Calculated properties

- NiTeSe in P3m1, No. 156, +1% strain applied along the [0001] axis: PW91 calculated band gap 0.00 eV
- GeSi₂O₆ in C222, No. 21, +1% strain applied along the [001] axis: rigid-ion Morse (force field) strain energy E_s 0.405 meV per atom, tension-positive uniaxial stress 0.893 GPa
- Ta₂ScLuO₈ in P2, No. 3, -3% strain along the [001] axis, no transverse cell relaxation: r2SCAN meta-GGA calculated band gap 4.68 eV
- SnVS₄, two-dimensional crystal, uniaxial strain ε_yy = +1%, y in-plane and ⊥ shortest lattice vector: GGA-PBE E_vac − E_F 5.93 eV